DFT results

Within DFT-r2SCAN, a disordered solid solution of Ti3.75Mn1.25Ge3 (P6_3/mcm, #193) is found to have an average magnitude of the local Mn spin moment (atomic spheres) of 3.47 Bohr magnetons and an average magnitude of the local Ti spin moment (atomic spheres) of 0.14 Bohr magnetons.

A disordered solid solution of Gd3Nb0.2Sb0.8O7 (Cmcm, #63) was studied in DFT-r2SCAN, where its average magnitude of the local Gd spin moment (atomic spheres) equals 6.85 Bohr magnetons.